[r²SCAN] ordered Hf0.5Zr0.5O2 in Pc, interstitial Zn diffusion, an ordered alloy, path: the lowest for long-range travel along one line, charge +2 (remark: a rival form or path lies close; not checked against measurements): migration barrier at a hydrostatic volume change of -1.5% = 1.677 eV, migration barrier at a hydrostatic volume change of +1.5% = 1.636 eV, migration barrier at -2% biaxial strain in the (001) plane = 1.724 eV, migration barrier at +2% biaxial strain in the (001) plane = 1.662 eV, migration barrier at -1% strain under uniaxial stress along [100] = 1.694 eV, migration barrier at +1% strain under uniaxial stress along [100] = 1.620 eV
[r²SCAN] hexagonal lanthanum sesquioxide, interstitial H diffusion, path: the lowest for long-range travel within one plane, charge +1 (remark: a rival form or path lies close; not checked against measurements): migration barrier at a hydrostatic volume change of -1.5% = 0.458 eV, migration barrier at a hydrostatic volume change of +1.5% = 0.475 eV, migration barrier at -2% biaxial strain in the (001) plane = 0.201 eV, migration barrier at -1% strain under uniaxial stress along [100] in the most favourable orientation = 0.439 eV, migration barrier at +1% strain under uniaxial stress along [100] in the most favourable orientation = 0.511 eV
[r²SCAN] β-gallium sesquioxide in C2/m, interstitial Zn diffusion, path: the lowest for long-range travel along one line, charge +2 (remark: a rival form or path lies close; an unconfirmed saddle; not checked against measurements): migration barrier at a hydrostatic volume change of -1.5% = 0.516 eV, migration barrier at a hydrostatic volume change of +1.5% = 0.623 eV, migration barrier at -2% biaxial strain in the (001) plane = 0.841 eV, migration barrier at +2% biaxial strain in the (001) plane = 0.460 eV, migration barrier at -1% strain under uniaxial stress along [100] = 0.600 eV, migration barrier at +1% strain under uniaxial stress along [100] = 0.541 eV
[r²SCAN] 3C-carborundum in F-43m, C-vacancy-assisted migration of C-site N, path: the lowest for long-range travel, charge +2 (remark: a rival form or path lies close; the pair may not be bound; not checked against measurements): migration barrier at a hydrostatic volume change of -1.5% = 4.553 eV, migration barrier at a hydrostatic volume change of +1.5% = 4.462 eV, migration barrier at -2% biaxial strain in the (001) plane in the most favourable orientation = 4.112 eV, migration barrier at +2% biaxial strain in the (001) plane in the most favourable orientation = 4.118 eV, migration barrier at -1% strain under uniaxial stress along [110] in the most favourable orientation = 4.384 eV, migration barrier at +1% strain under uniaxial stress along [110] in the most favourable orientation = 4.373 eV
[GGA-PBEsol] fcc aluminium, Al-vacancy-assisted migration of Al-site Mg, path: the lowest for long-range travel (remark: a rival form or path lies close; this method missed its lab check): migration barrier at a hydrostatic volume change of -1.5% = 0.591 eV, migration barrier at a hydrostatic volume change of +1.5% = 0.542 eV, migration barrier at -2% biaxial strain in the (111) plane in the most favourable orientation = 0.589 eV, migration barrier at +2% biaxial strain in the (111) plane in the most favourable orientation = 0.527 eV, migration barrier at -1% strain under uniaxial stress along [100] in the most favourable orientation = 0.546 eV, migration barrier at +1% strain under uniaxial stress along [100] in the most favourable orientation = 0.517 eV
[GGA-PBEsol] face-centered cubic elemental rhodium, interstitial B diffusion, path: the lowest for long-range travel (remark: this method missed its lab check): migration barrier at a hydrostatic volume change of -1.5% = 2.392 eV, migration barrier at a hydrostatic volume change of +1.5% = 2.224 eV, migration barrier at -2% biaxial strain in the (111) plane in the most favourable orientation = 2.226 eV, migration barrier at -1% strain under uniaxial stress along [100] in the most favourable orientation = 2.322 eV, migration barrier at +1% strain under uniaxial stress along [100] in the most favourable orientation = 2.278 eV
[GGA-PBEsol] body-centered cubic elemental tantalum, interstitial O diffusion, path: the lowest for long-range travel (remark: this method missed its lab check): migration barrier at a hydrostatic volume change of -1.5% = 1.082 eV, migration barrier at a hydrostatic volume change of +1.5% = 0.972 eV, migration barrier at -2% biaxial strain in the (110) plane in the most favourable orientation = 1.114 eV, migration barrier at +2% biaxial strain in the (110) plane in the most favourable orientation = 1.021 eV, migration barrier at -1% strain under uniaxial stress along [100] in the most favourable orientation = 1.048 eV, migration barrier at +1% strain under uniaxial stress along [100] in the most favourable orientation = 1.084 eV
[r²SCAN] theta-aluminum(III) oxide, interstitial H diffusion, path: the lowest for long-range travel along one line, charge +1 (remark: not checked against measurements): migration barrier at a hydrostatic volume change of -1.5% = 0.278 eV, migration barrier at a hydrostatic volume change of +1.5% = 0.346 eV, migration barrier at -2% biaxial strain in the (001) plane = 0.234 eV, migration barrier at +2% biaxial strain in the (001) plane = 0.391 eV, migration barrier at -1% strain under uniaxial stress along [100] = 0.293 eV, migration barrier at +1% strain under uniaxial stress along [100] = 0.332 eV
[r²SCAN] HfO2 in Pca21, V migration by the interstitial mechanism, path: the lowest for long-range travel along one line, charge +2 (remark: depends on the cell's size; the supercell may bias an open shell's anisotropy; not checked against measurements): migration barrier at a hydrostatic volume change of -1.5% = 2.888 eV, migration barrier at a hydrostatic volume change of +1.5% = 3.053 eV, migration barrier at -2% biaxial strain in the (001) plane = 2.870 eV, migration barrier at +2% biaxial strain in the (001) plane = 3.116 eV, migration barrier at -1% strain under uniaxial stress along [100] = 2.934 eV, migration barrier at +1% strain under uniaxial stress along [100] = 3.010 eV
[r²SCAN] wurtzite aluminium nitride, N-vacancy-assisted migration of N-site As, path: the lowest for long-range travel within one plane, charge +1 (remark: a rival form or path lies close; not checked against measurements): migration barrier at a hydrostatic volume change of -1.5% = 5.036 eV, migration barrier at a hydrostatic volume change of +1.5% = 4.843 eV, migration barrier at -2% biaxial strain in the (001) plane = 4.923 eV, migration barrier at +2% biaxial strain in the (001) plane = 4.859 eV, migration barrier at -1% strain under uniaxial stress along [100] in the most favourable orientation = 4.890 eV, migration barrier at +1% strain under uniaxial stress along [100] in the most favourable orientation = 4.893 eV
[GGA-PBEsol] Mo in Im-3m, Cr migration by the vacancy mechanism, path: the lowest for long-range travel, on Mo's site, paired with a vacancy of Mo (remark: a rival form or path lies close; this method missed its lab check): migration barrier at a hydrostatic volume change of -1.5% = 1.233 eV, migration barrier at a hydrostatic volume change of +1.5% = 1.232 eV, migration barrier at -2% biaxial strain in the (110) plane in the most favourable orientation = 1.124 eV, migration barrier at +2% biaxial strain in the (110) plane in the most favourable orientation = 1.136 eV, migration barrier at -1% strain under uniaxial stress along [100] in the most favourable orientation = 1.232 eV, migration barrier at +1% strain under uniaxial stress along [100] in the most favourable orientation = 1.237 eV
[r²SCAN] cubic indium monophosphide in F-43m, In-vacancy-assisted migration of In-site Ge, path: the lowest for long-range travel, charge -2 (remark: this method missed its lab check): migration barrier at a hydrostatic volume change of -1.5% = 2.575 eV, migration barrier at a hydrostatic volume change of +1.5% = 2.573 eV, migration barrier at -2% biaxial strain in the (001) plane in the most favourable orientation = 2.364 eV, migration barrier at +2% biaxial strain in the (001) plane in the most favourable orientation = 2.431 eV, migration barrier at -1% strain under uniaxial stress along [110] in the most favourable orientation = 2.516 eV, migration barrier at +1% strain under uniaxial stress along [110] in the most favourable orientation = 2.556 eV
[r²SCAN] zinc-blende gallium monoarsenide in F-43m, interstitial Mg diffusion, path: the lowest for long-range travel, charge +2 (remark: a rival form or path lies close; this method missed its lab check): migration barrier at a hydrostatic volume change of -1.5% = 0.874 eV, migration barrier at a hydrostatic volume change of +1.5% = 0.825 eV, migration barrier at -2% biaxial strain in the (001) plane in the most favourable orientation = 0.882 eV, migration barrier at +2% biaxial strain in the (001) plane in the most favourable orientation = 0.808 eV, migration barrier at -1% strain under uniaxial stress along [110] in the most favourable orientation = 0.841 eV, migration barrier at +1% strain under uniaxial stress along [110] in the most favourable orientation = 0.825 eV
[r²SCAN] wurtzite BeO in P63mc, C migration by the vacancy mechanism, path: the lowest for long-range travel within one plane, on O's site, paired with a vacancy of O, charge 0 (remark: a rival form or path lies close; not checked against measurements): migration barrier at a hydrostatic volume change of -1.5% = 3.150 eV, migration barrier at a hydrostatic volume change of +1.5% = 2.978 eV, migration barrier at -2% biaxial strain in the (001) plane = 3.263 eV, migration barrier at +2% biaxial strain in the (001) plane = 2.816 eV, migration barrier at -1% strain under uniaxial stress along [100] in the most favourable orientation = 3.072 eV, migration barrier at +1% strain under uniaxial stress along [100] in the most favourable orientation = 2.996 eV
[r²SCAN] diamond cubic elemental silicon, interstitial Cu diffusion, path: the lowest for long-range travel, charge +1 (remark: this method missed its lab check): migration barrier at a hydrostatic volume change of -1.5% = 0.097 eV, migration barrier at a hydrostatic volume change of +1.5% = 0.027 eV, migration barrier at -2% biaxial strain in the (001) plane in the most favourable orientation = 0.128 eV, migration barrier at +2% biaxial strain in the (001) plane in the most favourable orientation = 0.012 eV, migration barrier at -1% strain under uniaxial stress along [110] in the most favourable orientation = 0.075 eV, migration barrier at +1% strain under uniaxial stress along [110] in the most favourable orientation = 0.048 eV
[r²SCAN] anatase TiO2 in I41/amd, Si migration by the vacancy mechanism, path: the lowest for long-range travel along one line, on Ti's site, paired with a vacancy of Ti, charge -4 (remark: a rival form or path lies close; not checked against measurements): migration barrier at a hydrostatic volume change of -1.5% = 2.307 eV, migration barrier at a hydrostatic volume change of +1.5% = 2.195 eV, migration barrier at -2% biaxial strain in the (001) plane = 1.865 eV, migration barrier at +2% biaxial strain in the (001) plane = 2.590 eV, migration barrier at -1% strain under uniaxial stress along [100] in the most favourable orientation = 2.191 eV, migration barrier at +1% strain under uniaxial stress along [100] in the most favourable orientation = 2.331 eV